| formula | space group | system | functional | remark | result |
|---|---|---|---|---|---|
| GaBN$_{2}$ | Aem2 | under an applied pressure of 2 GPa | LDA | - | electron band mass 0.75 m₀ |
| Zr4SnC2Se | P-6m2 | - | PBEsol | without LO-TO splitting | highest Γ-point phonon frequency 567 cm^-1 |
| Mg$_{2}$CdHgSeTe$_{3}$ | Pm | - | r2SCAN | - | average volume per atom 32.8 Å³/atom |
| Ta2WVS8 | P3m1, No. 156 | - | PBEsol+DMFT | - | maximum dynamically screened moment of a d shell in the paramagnetic state 0.565 μB; max. instantaneous d moment 1.834 μB; quasiparticle mass renormalization 1.232 |
| Re$_{2}$Sn$_{3}$Te$_{10}$ | P$\bar{3}$m1 | - | LDA | doubtful: it includes the strain energy of another functional's geometry | E$_{form}$ 0.11 eV atom⁻¹ |
| YPt2Ge2 | I4/mmm | - | PBEsol | - | theoretical density 11.42 g/cc; average nearest-neighbor distance 2.612 Å; lattice constant a 4.278 Å; unit-cell edge length c 9.919 Å; average Y-site bond length (16 nearest neighbors) 3.266 Å |
| Ni3Sn2In | Cmcm | - | SCAN | - | density of electronic states g(E) within roughly 0.4 eV on either side of the Fermi level 0.483 states/eV per atom |
| Al$_{4}$RuCo$_{4}$Ni | P4/mmm | - | LDA | - | density of electronic states g(E) within roughly 0.2 eV on either side of the Fermi level 0.798 states/eV per atom; spin polarization ratio near the Fermi energy -36.76 %; largest single-site spin moment (m$_{max}$) 0.825 μB |
| Mg$_{2}$HfGa | P4/mmm | - | PBEsol | - | average volume per atom 18.8 Å³/atom |
| CuAgAl$_{2}$S$_{3}$Te | P1 | P1 ordered phase, 50% dissimilar pairs | LDA | doubtful: it includes the strain energy of another functional's geometry | E$_{form}$ -0.62 eV atom⁻¹ |
| Sc2Co3Fe | P63/mmc | - | SevenNet-l3i5 (machine-learned potential) | - | minimum optical phonon frequency ω$_{min}$ at the Γ point (imaginary modes negative) 84.23 cm^-1 |
| Rb$_{2}$PbI$_{4}$ | C2/m | - | r2SCAN | - | average volume per atom 46.2 Å³/atom |